Simulation summary

compound & symmetry & system & method & remark & result \\
\hline
a-InGaZnO (In:Ga:Zn = 2:1:2) & - & Ga atom (bonded to 4 O at 1.80 to 1.86 Å), defect-free, quenched sample 6 & LAK on r²SCAN geometries & such values missed their lab check; a learned potential made the glass & ⁷¹Ga quadrupole coupling constant (C_Q) -16.0 MHz \\
gaseous VO(CH3O)Cl2 & - & - & ωB97X-D3(BJ) & - & electric dipole magnitude 3.56 D \\
Ni(CO)$_4$ on nickel-terminated δ-Ni$_2$Si(100) (axes b < a < c) with a pre-existing CH$_3$ coverage of 5.7 per nm² & - & 1.05 nm² cell & optB88-vdW//rev-vdW-DF2 & the same calculation in rev-vdW-DF2 missed its lab check on clean surfaces; the layer rearranges into a higher form than its reference, and a lower one may exist; it may split as it lands; an adsorbed state may be short-lived & E$_{ads}$ − E$_{ads}$(clean surface), positive if weaker 0.54 eV \\
product complex of the gas-phase ligand exchange Ir(Me-amd)(CO)2 + SiH2Cl2 → IrCl(CO)2 + SiH2ClN(C(CH3)(NCH3))(CH3) & - & singlet; Me-amd: N,N'-dimethylacetamidinate & ωB97X-D3(BJ) & - & iridium–nitrogen distance for the bond that the reaction cleaves 2.10 Å; Mayer bond order (MBO) of the Ir–N bond cleaved during the reaction 0.45; silicon–chlorine distance for the bond that the reaction cleaves 3.86 Å; Mayer bond order (MBO) of the Si–Cl bond cleaved during the reaction 0.02; separation of the iridium and chlorine atoms between which the reaction forms a bond 2.35 Å; iridium-chlorine bond order from Mayer analysis for the bond that the reaction forms 0.72 \\
hydroxylated (101) face of α-cristobalite SiO$_2$ with 4.9 OH nm⁻² present as single silanols & - & band of the Si-O stretch of OH bonded to Hf and Si (one mode per cell) at the reacting site after the step Hf-O-H* + SiMe3(NMe2) → Hf-O-SiMe3* + HNMe2 (earlier: HfCl4 binds at O-H and loses Cl as HCl, then H2O replaces the grafted group's Cl with OH, releasing HCl (three times)), 1.6 nm² cell & GGA-PBEsol & not checked against measurements; another conformer than in r2SCAN+rVV10; a dipole slope is far from the other methods'; the product may have lower forms; rough, from few k-points & per-cell infrared absorption intensity summed over x and y in the surface plane 55 km/mol \\
complex of added Cl and an N dangling bond (two Si nearest neighbors) in the vicinity of the Si$_4$O$_5$N$_2$/Si(001) interface & - & 4.5 Å into the amorphous Si4O5N2 from interface 2 & HISS & one site in one model; the site was built around H, so may be tight; a lower structure may be missing; not checked against measurements & dissociation energy for release of a free Cl atom, defect charge q = 0 in both initial and final states 2.37 eV; Cl detachment energy to a free atom (electron chemical potential at the Si valence band top, positive if bound) 2.32 eV; chlorine binding energy referenced to the free atom for a Fermi level in the middle of the silicon band gap (positive when bound) 1.61 eV; energy required to remove Cl as a free atom with E$_F$ at the bottom of the Si conduction band 0.91 eV \\
a-ZrO$_2$-coated a-Al$_2$O$_3$ & - & Zr atom (bonded to 5 O at 2.00 to 2.13 Å; 2.4 Å from the defect's centre; 0.4 Å into the amorphous ZrO2 from the interface) at an O vacancy (charge 0; 2.0 Å into the amorphous Al2O3 from the interface) in a stack & HSE06 ΔSCF & atoms' shifts narrowly missed their lab check; one small model of the interface & Zr 3d binding energy shift relative to the average inside the defect-free amorphous ZrO$_2$ -0.45 eV \\
a single In adatom at a B step (with a triangular microfacet) of Ru(0001) & - & - & r²SCAN+rVV10 & this method missed its lab check on metal adatoms; the slab's magnetism may be an artefact & adsorption energy at the step foot, relative to the free atom (negative = bound) -4.167 eV \\
free monolayer of h-BN & - & one impact of a neutral 15 eV Ar atom, incident along the normal, aimed at a point 0.1 Å from the highest B atom, on a line that passes 0.10 Å from B at the top and 1.38 Å from N at the top, slab at 0 K & PBEsol molecular dynamics & not checked against measurements; one trajectory, not a mean & maximum depth d$_{max}$ of Ar below the topmost host atom (negative above it) -1.10 Å; maximum recoil energy E$_R$,max over slab atoms 2.30 eV \\
Ga_Hf point defect close to the interface of amorphous HfO$_2$ on amorphous InGa$_3$Zn$_2$O$_8$ & - & 5.8 Å into the amorphous HfO2 from interface 2, at a site bonded to 7 O & HSE06 & one site in one model; a metastable level; involves a charge at which the stack's own anions bond to each other; this method missed its lab check; includes rebonding & configuration coordinate displacement ΔQ for the +1/0 transition 13.7 amu^½ Å \\
(110) MgF$_2$ & - & ligand transfer F* + Sn(acac)2 → acac* + SnF(acac), which hands acac to a top Mg atom (originally bonded to 5 F), 1.58 nm² cell & r²SCAN+rVV10 & this method missed its lab check on barriers; a lower path may exist; a more strongly bound state lies off this path; the saddle may be that of another motion & maximum energy climb along the path through desorption, from any state to a later one 1.28 eV \\
CoSi$_2$ (cobalt disilicide) & Fm-3m & fluorite-type structure, under a constant hydrostatic tension of 2 GPa, in shear on (001) along [110], other stresses relaxed, stress and strain counted from the hydrostatic state & r²SCAN & the structure may change to another form before the highest stress; past the first instability in r2SCAN & strain normal to the shear plane at 31.5% shear strain -0.1 %; strain normal to the shear plane at 35% shear strain 0.7 %; strain normal to the shear plane at 38.5% shear strain 1.9 %; strain normal to the shear plane at 40.2% shear strain 3.0 %; strain normal to the shear plane at 42% shear strain 19.2 % \\
NH$_2$/H-terminated AlN(10-10) (one NH$_2$ per surface Al, one H per surface N) & - & reaction N-AlMeCl* + NH2 → N-AlCl(NH2)* + Me (ligand's substitution by a radical; following N-H* + AlMe2Cl → N-AlMeCl* + CH4; the grafted Al is bonded to one N and one NH2 of the surface), 0.93 nm² cell & r²SCAN+rVV10 & - & ΔZPE‡ relative to the adsorbed pre-reaction complex 0.10 eV; zero-point correction to E$_{TS}$ − E(separated reactants) 0.13 eV; change in zero-point energy from isolated reactants to isolated products 0.03 eV \\
amorphous HfO2 with 6.7 OH per nm² & - & C atom (in a molecule with no bond to the surface; bonded to H, C and S; one of 2 alike) of intact adsorbed thiophene, coverage 0.84 per nm² & r²SCAN on r²SCAN+rVV10 geometries & one small patch, and a learned potential made the glass & ground-state Bader charge of C -0.35 e; Bader charge on C in the core-hole state, including the charge of the hole -1.28 e; Bader electrons gained by the adsorbate upon core-hole creation (overestimates the charge transfer) 0.11; spread of the C 1s initial-state shifts across like atoms (highest minus lowest) 0.11 eV \\
W$_2$C (ditungsten carbide) & P-31m & Sc at the W position (ScW), rich limits set by the pure elements or spontaneous vacancies, ignoring other compounds & PBEsol on r²SCAN geometries & not checked against measurements & defect formation energy of dissolved Sc, W-rich chemical potentials, bulk Sc reference -1.48 eV; defect formation energy of dissolved Sc, C-rich chemical potentials, bulk Sc reference -1.58 eV \\
initially bare monoclinic WO$_3$ (001) surface after exchanging 3.7 O nm⁻² for 2 Cl apiece & - & 1.08 nm² cell & HSE06//r²SCAN+rVV10 & - & E$_{VBM}$ − E$_{vac}$ for the upper half of the slab -8.67 eV; CBM of the slab's upper half vs. vacuum -6.41 eV \\
β-gallium(III) oxide & - & C-H pair (C$_{O}$–H$_{i}$), on the O site with 3 Ga neighbours at a mean 1.91 Å, net spin 0 μB at charge +3 and 1 μB at charge +2, in a metastable form at charge +3 & HISS & it has rearranged away from the named sites; one charge is never the lowest (negative U); such values missed their lab check & reorganisation energy λ for q = +3, starting at the q = +2 equilibrium geometry 1.77 eV; HR factor, q = +3, starting at the q = +2 geometry 48; effective phonon energy ħΩ in charge state +3, along the +3/+2 configuration coordinate 33 meV; reorganisation energy λ for q = +2, starting at the q = +3 equilibrium geometry 1.58 eV; HR factor, q = +2, starting at the q = +3 geometry 46; effective phonon energy ħΩ in charge state +2, along the +3/+2 configuration coordinate 31 meV \\
In$_2$O$_3$:Mn (Ia-3, [Mn] = 9.5×10²⁰ cm⁻³, 3.12% of In sites) & - & periodic array of neutral dopants, site beside 6 O, at the undoped r2SCAN lattice, site symmetry 2, no spin-orbit coupling & r²SCAN & not checked against measurements; another form is close in energy, and other methods may prefer it & calculated ⟨E$_{IB}$⟩ − E$_V$ of the lowest majority-spin gap impurity band 0.15 eV; calculated bottom of the lowest majority-spin dopant-induced band in the gap, with respect to the VBM 0.11 eV; calculated lowest majority-spin in-gap IB top above the VBM 0.21 eV; occupancy of the lowest majority-spin impurity band in the band gap 100 %; percentage of the lowest majority-spin impurity band in the gap residing on Mn 35 %; weight on atoms neighboring Mn of the lowest majority-spin impurity band in the band gap 31 % \\
3C-SiC & F-43m & Ag on Si's site, net spin 3 μB at charge 0 and 2 μB at charge -1 & HSE06 & the spin is unsure & configuration coordinate displacement ΔQ for the 0/-1 transition 0.71 amu^½ Å; ΔR$_{max}$ between charge states 0 and -1 0.04 Å \\
the gas-phase reaction Cu(nacnac)(CNMe) → Cu(nacnac) + CNMe & - & CNMe: methyl isocyanide, nacnac: N,N'-dimethyl-2,4-pentanediiminato & a collision-limit estimate on r²SCAN-D4//PBE0-D3(BJ) & not checked against measurements & upper limit of log10 k∞ (k∞ in s⁻¹) at 200 °C -2.3; upper limit of log10 k∞ (k∞ in s⁻¹) at 300 °C 1.2 \\
O solute at the fcc Al Σ5 (001) twist boundary & - & interstitial, 1.25 solute atoms per nm² & LAK + Landauer transport & the same calculation in r2SCAN missed its lab check on pure metals' clean boundaries; the solute changed the boundary's structure; may not be converged & Δγ$_{GB}$ (specific resistance change from the clean GB) 0.040 fΩ m²; RA product 0.342 fΩ m²; mean reflection coefficient for electrons 33.0 %; Landauer conductance per unit cross-sectional area 0.9641 ×10¹⁵ S/m² \\
aqueous conversion of [La(H3SiO4)2(H2O)6]⁺ (square antiprismatic, singlet, ligand bound by 2 O, protonated at O ×6) to [La(H3SiO4)2(H2O)5]⁺ (capped octahedral, singlet, ligand bound by 2 O, protonated at O ×6) & - & balanced by liquid water; ligand, in any protonation state: silicate & LC-ωPBE-D3(BJ)/SMD//B3LYP-D4 with no outer waters & not checked against measurements & standard Gibbs energy change at 25 °C 2.1 kJ mol⁻¹ \\
MoF$_6$(ads) → MoF$_5$(ads) + F(ads) on Mo(110) at an Al precoverage of 14.3 nm⁻² & - & 1.12 nm² cell & optB88-vdW//rev-vdW-DF2 & the same calculation in rev-vdW-DF2 missed its lab check on clean surfaces' barriers; the saddle is mainly another motion than the bond's breaking; the clean surface's value is doubtful; it binds differently on the clean surface & transition-state energy relative to that on the clean surface, both referenced to the gas phase -1.34 eV \\
Rh thermal ALD on Rh(111) with Rh(Me-amd)(CO)$_2$ precursor and CH$_3$OH co-reactant & - & doses: 10 Pa for 2 s then 100 Pa for 10 s, with 5 s purges, Me-amd: N,N'-dimethylacetamidinate & a mean-field microkinetic model on rev-vdW-DF2 (worse than guessing on published processes) & this model missed its lab check; the model has no sink for the precursor's carbon, so any that stays limits growth; no growth of Rh, with solid C favoured; that may be false, as this functional puts deposition too far uphill & net Rh GPC at 200 °C 0.0063 atoms/nm² \\